DFT results

At the revTPSS level, hexagonal Zr<sub>2</sub>CSi (P6<sub>3</sub>/mmc) shows a N(E) within ~0.2 eV of E<sub>F</sub> of 0.360 states/eV per atom. According to DFT-PBEsol, orthorhombic HgSiSe (Pmn2<sub>1</sub>) has an a-axis length of 3.517 Å, a unit-cell edge length b of 7.046 Å, a c-axis lattice parameter of 5.324 Å, a density of 7.744 g/cm3 and an average nearest-neighbour interatomic distance of 2.608 Å. According to DFT-HSE06, hexagonal SrRu<sub>3</sub>Ga<sub>2</sub> (P6/mmm) has a N(E) within ~0.2 eV of E<sub>F</sub> of 0.527 states/eV per atom, a near-E<sub>F</sub> spin polarization of -19.49 % and a highest spin magnetic moment among all atomic sites of 1.287 μB. At the SCAN level, cubic Ca<sub>6</sub>SnS<sub>8</sub> (Fm-3m) shows an average electron effective mass of 0.36 m₀. According to rev-vdW-DF2, cubic CoV (Pm-3m) has a net magnetization of 0.93 μB per atom. At the DFT-r2SCAN level, Pt2PdGa (Fmmm) shows a room-temperature resistivity of 22.4 micro-ohm cm. According to DFT-HSE06, tetragonal NaBeSb (P4/nmm) (fixed NaBeAs cell) has a theoretical minimum direct band gap of 1.300 eV. At the PBE0 level, monoclinic SnHf<sub>2</sub>SiO<sub>8</sub> (P2/m) (fixed SnGe<sub>2</sub>SiO<sub>8</sub> cell) shows a theoretical band gap of 5.61 eV. At the DFT-PBEsol level, rhombohedral CsGeCl3 (R3m) shows an atomic volume of 29.5 Å^3/atom. According to DFT-r2SCAN, rhombohedral PdPbF<sub>6</sub> (R-3) (+1% (0001) biaxial strain) has a lowest optical phonon frequency at Γ (imaginary shown as negative) of 87.92 cm^-1, a ⟨ε<sub>∞</sub>⟩ of 3.491 and a direction-averaged n(0) of 1.869. According to r2SCAN+rVV10, epsilon-indium(II) selenide (+1.5% axial strain in the [11-20] direction) has a strain energy of 1.198 meV atom⁻¹ and a uniaxial stress (tension positive) of 0.858 GPa. According to DFT-HSE06, tetragonal HfTiZnIn (P4mm) (+2.4% biaxial (001) strain at constant perpendicular cell length) (remark: doubtful: differences from other cells or methods may come from unequal k-meshes, smearings or other settings) has a lowest optical phonon frequency at Γ (imaginary shown as negative) of 91.22 cm^-1. At the r2SCAN+D3(BJ) level, orthorhombic LaAuSi (Pmmm) (fixed LaZnSi cell) shows a N(E) within ~0.2 eV of E<sub>F</sub> of 0.481 states/eV per atom. At the BLYP level, trigonal TiTaNbC<sub>3</sub> (P-3m1) shows an atomic volume of 11.3 Å^3/atom. At the mBEEF level, tetragonal TiTa<sub>2</sub>Al<sub>2</sub> (P4/mbm) shows a N(E) within ~0.2 eV of E<sub>F</sub> of 0.634 states/eV per atom. At the DFT-r2SCAN level, 2H delafossite copper(I) gallium oxide shows a density of 6.254 g/cm3, an average nearest-neighbour interatomic distance of 1.890 Å, an a-axis length of 2.973 Å, a c-axis lattice parameter of 11.46 Å and a mean bond length at the Ga site for 6-fold coordination of 1.992 Å. In the lab, CuGaO2 (R-3m) shows a density of 6.034 g/cm³ (X-ray).